First-principles data

Q: What does r²SCAN+rVV10 give for Li₂B₂S₅ (Cmcm)?
A: The net moment is 0.00 μB per atom.

Task: estimate the self-consistent phonons (a learned potential corrected by PBEsol, on DFT's structure as the potential relaxed it when warm) result for ZrRu₃C (Pm3̄m) (temperature: 300).
Answer: lowest static frequency in the superlattice at 300 K by SCPH in a potential corrected to PBEsol 76 cm⁻¹, static frequency of the softest mode that doubles the cell at 300 K by SCPH in a potential corrected to PBEsol 127 cm⁻¹, static frequency of the lowest optical mode at Γ at 300 K by SCPH in a potential corrected to PBEsol 164 cm⁻¹, anharmonicity σ, with zero-point motion, at 300 K by SCPH in a potential corrected to PBEsol 0.17, volume at 300 K by SCPH in a potential corrected to PBEsol 13.37 Å³ per atom and vibrational free energy at 300 K by SCPH in a potential corrected to PBEsol 12.9 meV per atom

Task: estimate the r²SCAN+rVV10 result for CsAgAu₂S₂ (C2/m).
Answer: density 6.92 g/cm³, energy above competing phases -10 meV/atom and cohesive energy 3.48 eV/atom

Task: estimate the r²SCAN result for strontium molybdate(VI) (I4₁/amd).
Answer: net moment 0.00 μB per atom

Task: estimate the r²SCAN, initial state alone result for AgS (R3m) (element: S).
Answer: mean initial-state estimate of the S 2p3/2 binding energy 161.77 eV and range of the initial-state estimates of S 2p3/2 over the sites 3.81 eV

Q: What does r²SCAN give for Rb₂K(TeO₃)F (Cm)?
A: The volume is 21.5 Å³ per atom.

Task: estimate the r²SCAN result for LaAcGa₂O₆ (Imm2).
Answer: net moment 0.00 μB per atom

Task: estimate the G0W0 with spin-orbit coupling result for BaAuSeF (Cmme).
Answer: calculated band gap 2.69 eV